Simulation summary

Within DFT (PBEsol), a Re atom occupying a W lattice site complexed with a N atom occupying a Se lattice site in 2H-tungsten diselenide (P63/mmc, #194) (2H polytype, at the measured lattice, charge 0, Cs symmetry, local vibrational mode: the 2nd highest of 4) is found to have a harmonic vibrational frequency of 571 cm⁻¹.
Within LAK on r2SCAN geometries, Si (Fd-3m) with Be on 1.56% of the Si sites (7.7×10²⁰ cm⁻³) (periodic array of neutral dopants, at the undoped r2SCAN lattice, no spin-orbit coupling) (remark: not checked against measurements) is found to have a depth of the Fermi level below the VBM of 0.337 eV and a height of the conduction-band minimum (CBM) above the Fermi energy of 1.350 eV.
Within ωB97M-V//r2SCAN+rVV10, the ligand transfer F* + SiBr4 → Br* + SiFBr3, which hands Br to a top Sc atom (originally bonded to 5 F) on ScF3(100) at its fivefold site (1.62 nm² cell) (remark: r2SCAN+rVV10 missed its lab check on barriers) is found to have an E(TS) − E(adsorbed state) of 0.20 eV, a transition-state energy vs. reactants at infinite separation of -0.52 eV and a backward barrier from the adsorbed product state of 0.50 eV.
Mg on C's site next to interstitial H in C (Fd-3m) (charge +1, spin 1, about C3v symmetry, nucleus: H with 1 C at 1.01 Å and 1 Mg at 1.58 Å, part of the defect, 2.22 Å from the atom with the most spin) was studied in DD-PBE0 on HSE06 geometries, where its isotropic hyperfine constant a of the ¹H nucleus equals 1.79 MHz, its ¹H anisotropic hyperfine constant b (A∥ = a + 2b) equals -0.19 MHz and its Voronoi spin population of the atom equals 0.042 electrons.